Calculated properties

formula, symmetry, theory, remark, shortest distance between two atoms [Å]
Al6P5Sb, #5, HSE06 hybrid DFT, -, 2.368
Sn5GeSe6, #12, r2SCAN meta-GGA, -, 2.877
SnSr2S3, #15, HSE06 hybrid DFT, -, 2.589
wolframite-type NiMoO4, P2/c, DFT (PBEsol), not the ground state, 1.806
AlCs6Sb3, #11, r2SCAN meta-GGA, -, 2.627
FeCr2Se4, C2/m, r2SCAN meta-GGA, -, 2.520
Nb3Hf2C2N3, #12, r2SCAN meta-GGA, -, 2.172
ZnCsI3, #12, DFT (PBEsol), -, 2.564
VTi2WC4, #12, r2SCAN meta-GGA, -, 2.118
Mo6TaTi2, #12, r2SCAN meta-GGA, -, 2.673
ZrTaO4, P21/c, r2SCAN meta-GGA, -, 2.005
CoNi4Cu5, C2/m, r2SCAN meta-GGA, -, 2.435
CdNaSbS3, #15, HSE06 hybrid DFT, -, 2.436
thortveitite-type Sc2Ge2O7, -, HSE06 hybrid DFT, -, 1.721
ZnAg4, #12, r2SCAN meta-GGA, -, 2.834
Sn3CuAu2, #12, r2SCAN meta-GGA, -, 2.609